| Compound | Case | Theory | Remark | Result |
|---|---|---|---|---|
| hydroxylated monoclinic HfO₂(001) surface (7.6 bridging OH/nm²) | N atom (bonded to 2 C and Hf, and to Hf of the surface; one of 2 alike) of intact adsorbed Hf(NMe2)4, θ = 0.95 nm⁻² | r2SCAN+rVV10 | at best metastable, as a reacted form is lower | shortest bond length N-C 1.47 Å; longest bond length N-C 1.48 Å; bond length N-Hf 2.35 Å; bond length N-Hf (to the surface) 2.51 Å; height above the adsorbate-free surface's top heavy atom 1.2 Å |
| near-interface O vacancy in SiO₂/Si(001) | 3.1 Å deep in the a-SiO₂ layer measured from interface 2, bonded to 2 Si | TASK | one site in one model; one charge is only metastable; its rebonding leaves an atom further out short of a bond; the defect moves or rebonds away from this site; not converged with the cell's size; the same calculation in HSE06 missed its lab check | transition level above valence band of Si (+2/0) -1.09 eV |